[DFT-r2SCAN] triclinic ordered Hf0.875Ti0.125O2(111) (P-1, triclinic): surface energy per unit area = 1.19 J/m^2
[DFT-r2SCAN] Sr23Hf4VO32 (Cmmm), (110) surface: surface energy per unit area = 0.64 J/m^2
[DFT-r2SCAN] Zr2Nb3Re (R-3m), (11-23) surface: surface energy per unit area = 2.35 J/m^2
[r2SCAN+rVV10] TlZrTe2 (P-3m1), (0001) surface: surface energy per unit area = 0.36 J/m^2
[DFT-r2SCAN] Bi2Ir2O7 pyrochlore(100): surface energy per unit area = 1.31 J/m^2
[DFT-r2SCAN] tetragonal In2SeS2(101) (I41md, tetragonal) (remark: may be polar): surface energy per unit area = 0.52 J/m^2
[r2SCAN+rVV10] tetragonal (XeF2)8(PF5)(IF5)7(001) (I4, tetragonal): surface energy per unit area = 0.15 J/m^2
[r2SCAN+rVV10] orthorhombic Sb2Se3(100): surface energy per unit area = 0.21 J/m^2